Simulation summary

NiZn₂Al₆ (space group P6̄2m) by HISS -> wavenumber of the lowest-lying optical phonon at the Brillouin zone centre (negative if imaginary) 88.36 cm-1